First-principles data

Compound	Symmetry	System	Functional	Remark	⁶⁷Zn A-tensor principal value closest to zero [MHz]	Middle ⁶⁷Zn A-tensor principal value (ordered by magnitude) [MHz]	Largest-magnitude principal value of the ⁶⁷Zn hyperfine tensor [MHz]
wurtzite zinc oxide	P6_3mc	vacancy–silver defect pair (VZn–AgZn), charge +1, spin 1, about C1 symmetry, nucleus: Zn with 4 O at 1.94 to 2.02 Å, 3.97 Å from the atom with the most spin	DFT-HSE06	the ground state is unsure; the isotropic part lacks core polarization	-9.21	-9.78	-12.5